DFT results

Co-Ni-Pt compound Co3Ni2Pt (space group C2); r2SCAN meta-GGA; E_f: -0.03 eV per atom
BiZrTe2 (bismuth zirconium telluride) (space group P21/m); r2SCAN+rVV10; shear modulus: 8 GPa; Young's modulus (Y): 23 GPa
Sc-V-Os compound ScVOs2 (space group Fm-3m); r2SCAN meta-GGA; B0: 242 GPa
LiSbTe2 (space group R-3m); r2SCAN+rVV10; magnetization M: 0.00 μB per atom